DFT results

At the LAK on r²SCAN geometries level, an O atom (bonded to 1 In and 2 Ga at 1.80 to 2.08 Å) in amorphous In-Ga-O with In:Ga = 1:5 (quenched sample no. 5, free of defects) (remark: such values missed their lab check; a learned potential made the glass) shows a quadrupole coupling C_Q of ¹⁷O of 4.95 MHz.
At the LAK on r²SCAN geometries level, an O atom (of a hydroxyl; neighbours Zn at 2.04 Å (which has 5 O), Zn at 2.04 Å (4 O), Zn at 2.09 Å (4 O); H at 1.002 Å; 1.0 Å from the defect) at interstitial H (charge -1; as a hydroxyl; nearest metals Zn at 2.3 Å, Zn at 2.5 Å, Zn at 2.5 Å, Zn at 2.6 Å and Ga at 2.9 Å) in amorphous In-Ga-Zn oxide (In:Ga:Zn = 1:1:4) (remark: such values missed their lab check; a learned potential made the glass; it may ionize in a larger cell; metals trap two of the electrons, and in HSE06 such forms are almost never as stable as charge +1; includes a lasting rearrangement of the glass; the sign means little, as η is near 1) shows a quadrupole coupling C_Q of ¹⁷O of -3.91 MHz and a field-gradient asymmetry η of 0.96.
At the HSE06 on r²SCAN geometries level, an O atom (neighbours Ga at 1.82 Å (which has 4 O), Ga at 1.88 Å (5 O), Ga at 1.93 Å (4 O); 2.4 Å from the defect) at an O vacancy holding one H (charge -1; as H on metal; the missing O was bonded to 3 Ga; nearest metals Ga at 1.4 Å, Ga at 1.5 Å, Ga at 2.6 Å, Ga at 2.8 Å and Ga at 3.4 Å) in amorphous Ga2O3 (remark: such values missed their lab check; a learned potential made the glass; the structure isn't a minimum in HSE06; metals trap two of the electrons) shows a quadrupole coupling C_Q of ¹⁷O of 6.05 MHz and a field-gradient asymmetry η of 0.42.
At the r2SCAN meta-GGA level, an O atom (bonded to 1 In and 3 Zn; 3.23 Å from the defect) at an O vacancy (charge 0; the missing O was bonded to 1 In and 2 Zn; nearest metals Zn at 1.6 Å, Zn at 1.6 Å, In at 1.8 Å, In at 3.1 Å and In at 3.6 Å) in amorphous In-Zn oxide (In:Zn = 5:1) (remark: such values missed their lab check; a learned potential made the glass) shows a quadrupole coupling C_Q of ¹⁷O of 3.03 MHz and a field-gradient asymmetry η of 0.33.
According to LAK on r²SCAN geometries, an O atom (bonded to 2 Ga and 1 Zn; 3.73 Å from the defect) at an O vacancy holding two H (charge 0; as two H on metals; the missing O was bonded to 2 Ga and 1 Zn; nearest metals Ga at 1.7 Å, Ga at 1.9 Å, Zn at 2.0 Å, Zn at 3.0 Å and Ga at 3.1 Å) in amorphous Ga-Zn oxide (Ga:Zn = 2:1) (remark: such values missed their lab check; a learned potential made the glass) has a quadrupole coupling C_Q of ¹⁷O of 5.01 MHz.
According to r2SCAN meta-GGA, an O atom (bonded to 2 In and 1 Ga; to 3 In and 1 Ga without the defect; 2.86 Å from the defect) at interstitial H (charge -1; as a hydroxyl; nearest metals Ga at 2.5 Å, In at 2.5 Å, In at 2.7 Å, In at 2.7 Å and In at 2.8 Å) in amorphous In-Ga-O with In:Ga = 1:1 (remark: such values missed their lab check; a learned potential made the glass; it may ionize in a larger cell; metals trap two of the electrons, and in HSE06 such forms are almost never as stable as charge +1; includes a lasting rearrangement of the glass) has a quadrupole coupling C_Q of ¹⁷O of -3.38 MHz and a field-gradient asymmetry η of 0.74.
According to r2SCAN meta-GGA, an O atom (bonded to 2 Ga and 1 Zn; 2.75 Å from the defect) at interstitial H (charge -1; as a hydroxyl; nearest metals Zn at 2.3 Å, Zn at 2.4 Å, Ga at 2.6 Å, Zn at 2.6 Å and In at 3.0 Å) in a-In–Ga–Zn–O with cation ratio In:Ga:Zn = 1:3:6 (remark: such values missed their lab check; a learned potential made the glass; metals trap two of the electrons, and in HSE06 such forms are almost never as stable as charge +1; includes a lasting rearrangement of the glass) has a quadrupole coupling C_Q of ¹⁷O of 4.83 MHz and a field-gradient asymmetry η of 0.65.
At the r2SCAN meta-GGA level, an O atom (bonded to 2 Ga and 2 Zn; 3.58 Å from the defect) at interstitial H (charge +1; as a hydroxyl; nearest metals Ga at 2.4 Å, Ga at 2.4 Å, Zn at 2.6 Å, Zn at 2.7 Å and In at 2.8 Å) in a-In–Ga–Zn–O with cation ratio In:Ga:Zn = 1:2:1 (remark: such values missed their lab check; a learned potential made the glass) shows a quadrupole coupling C_Q of ¹⁷O of 3.85 MHz and a field-gradient asymmetry η of 0.70.